First-principles data

Within r2SCAN meta-GGA, monoclinic Ga6NSbP2As2 [Pm, monoclinic] (remark: doubtful: the cell and its end members may not have kept one structure) is found to have an enthalpy of mixing ΔH_mix from the Pm end members Ga6NP3As2 and Ga6NSb3As2 of 22.93 meV/atom.